In5AlRb4 (#107); TM (remark: doubtful: it includes the strain energy of another functional's geometry); alloy formation enthalpy from the I4/mmm parent compounds Rb2In3 and Rb2Al3 27.03 meV per atom